Calculated properties

- 4H-SiC (space group P6₃mc, #186), vacancy-titanium pair (V(Si)–Ti(Si)), in its lowest form at each charge: HSE (remark: not checked against measurements) ΔV_rel (q = -3, EF = EV) 8.5 Å3, charge-state -3 relaxation volume, Fermi level pinned to the conduction band edge 7.4 Å3, ∂E^f/∂ε_biax, (001) plane, tensile ε > 0, q = -3, EF = VBM -230 meV/%, strain sensitivity of the defect formation energy under [100] uniaxial tensile stress, signed minimum over orientations (q = -3, Fermi level at VBM) -113 meV/%, max. dE_f/dε over orientations (uniaxial stress ∥ [100], tensile ε > 0, q = -3, EF = E_VBM) -73 meV/%
- alpha-quartz SiO₂ (space group P3₂21, #154), oxygen-hafnium pair (Oᵢ–Hf(Si)), in its lowest form at each charge: HSE (remark: not checked against measurements) relaxation volume in charge state 0 30.2 Å3, slope of the defect formation energy versus biaxial strain in the (001) plane (tensile positive) for charge state 0 -92 meV/%, rate of change of the formation energy with uniaxial-stress tensile strain along [100], q = 0, lowest value over orientations -63 meV/%, strain sensitivity of the defect formation energy under [100] uniaxial tensile stress, signed maximum over orientations (q = 0) -21 meV/%
- alpha-Al₂O₃ (space group R3̄c, #167), nitrogen-magnesium pair (N(O)–Mg(Al)), in its lowest form at each charge: DD-r2SCAN (remark: not checked against measurements) relaxation volume in charge state 0 7.3 Å3
- β-Ga₂O₃, zinc-silicon pair (Zn(Ga)–Si(Ga)), in its lowest form at each charge: HSE (remark: not checked against measurements) ΔV_rel (q = +1, EF = EV) -0.5 Å3, charge-state +1 relaxation volume, Fermi level pinned to the conduction band edge 6.9 Å3